Calculated properties

| compound | system | method | remark | result |
|---|---|---|---|---|
| pristine surface of amorphous InGaZnO$_4$ | F atom (bonded to C; F-C 1.34 Å; one of 3 alike) of intact adsorbed hexafluoroacetylacetone (enol), 0.86 nm⁻² coverage | r²SCAN+rVV10 | one small patch, and a learned potential made the glass; at best metastable, as a reacted form is lower; a bond of the surface opens | height relative to the topmost heavy atom of the surface before adsorption 2.5 Å |
| α-quartz SiO$_2$ | interstitial gold ($\mathrm{Au_{i}}$) diffusion, path: the lowest for long-range travel along one line, charge -1 | GGA-PBEsol | not checked against measurements | diffusion energy barrier 0.10 eV |